Computed values

r²SCAN gives monoclinic Mg$_{3}$Au$_{4}$Zn$_{2}$ (#12) a CIELAB lightness of 91, a CIELAB a* (+ red, − green) of -1, a CIELAB b* (+ yellow, − blue) of 5 and a chroma C* of 5.